Computed values

Within r²SCAN+rVV10, Cs<sub>2</sub>KAt<sub>3</sub> (P-3m1, #164) is found to have an enthalpy of formation of -1.54 eV atom⁻¹.